Crystal	Functional	Remark	Result
hexagonal C(0001)/CaZnF4(101) junction	r2SCAN+rVV10	this method failed a lab check: work of separation	interface separation energy 0.257 J m-2
TaY/a-HfO2 interface	DFT-r2SCAN	a learned potential made the glass	workfunction of the detached gate metal 3.03 eV; rigid work of separation 3.42 J m-2
In(110)/TiO2(112) [I41/amd] junction	r2SCAN+rVV10	-	shortest interatomic distance across the interface 2.26 Å; interfacial dipole energy -1.30 eV
Au(100)/Dy2O3(110) interface	r2SCAN+rVV10 with HSE06 band edges	this method failed a lab check: a barrier's change between two metals on one substrate; 4f levels left out	electron Schottky barrier 3.05 eV; hole Schottky barrier 2.44 eV